DFT results

Crystal; Space group; Case; Method; Remark; Result
AlP; F-43m, cubic; Na interstitial at the (111) ISF, charge +1, relative to its lowest site in the bulk on the polar fault's lower-energy side; r²SCAN (VASP); "not checked against measurements; uncertain by about 0.005 eV from the potential step across the fault"; "site energy E_site for a position adjacent to 3 P and 3 Al, offset 1.5 Å from the middle of the fault toward the cation-polar face -0.610 eV; site energy at 1.6 Å from the fault center toward the anion face, next to 3 P and 3 Al -0.578 eV; site energy E_site for a position adjacent to 4 Al and 6 P, offset 4.3 Å from the middle of the fault toward the cation-polar face -0.007 eV; relative energy of the site coordinated by 4 P, 4.4 Å from the fault centre towards the anion-terminated face 0.117 eV; site energy at 5.1 Å from the fault center toward the anion face, next to 4 Al and 6 P 0.059 eV; relative energy of the site coordinated by 4 P, 10.7 Å from the fault centre towards the anion-terminated face 0.130 eV"
Dy2O3; Ia-3; W on Dy's site, on the 8a site with 6 O neighbours at a mean 2.28 Å; DD-RSH-CAM; -; "ZPL energy for hole capture by the +2 charge state 3.47 eV; relaxation energy E_rel (hole capture, initial charge +2) 1.14 eV; average vibrational quantum for hole capture by a center of charge +2 79 meV; lower bound on the HR factor for hole capture at charge +2 14.4; classical barrier for nonradiative hole capture in charge state +2 1.18 eV; emission peak energy for radiative hole capture in charge state +2 2.32 eV"
WSi2; I4/mmm; off-center H on Si's site; r2SCAN meta-GGA; not checked against measurements; "ΔE_f relative to the most stable H site (W-rich limit set by E_f = 0 for a native defect) 0.00 eV; ΔE_f relative to the most stable H site (Si-rich limit set by E_f = 0 for a native defect) 2.05 eV; E_f − E_f,min for H sites at mid-range chemical potentials 0.00 eV"
dissociation of InCl(OH)⁺ into InCl and OH⁺ in the gas phase; -; -; ωB97M-V//ωB97X-D3(BJ); not checked against measurements; reaction energy for dissociation at 0 K 6.69 eV